Computed values

crystal; symmetry; system; method; remark; result
cubic RuTi3; Fm-3m, no. 225; -; vdW-DF; doubtful: it includes the strain energy of another functional's geometry; relative energy E_rel (reference: Immm structure) 102.1 meV per atom
calcite-type FeBO3; R-3c, no. 167; -; TPSS; -; calculated band gap 0.94 eV
monoclinic C10H4F3NO2S; P21/c, no. 14; at a pressure of 8 GPa; r²SCAN+D3(BJ); -; lowest optical-branch frequency at the BZ center (negative for an imaginary mode) 35.61 cm⁻¹
orthorhombic Bi4Mg4Sr3BaS2; Amm2, no. 38; -; SevenNet-l3i5 (machine-learned potential); -; volume 30.4 A^3/atom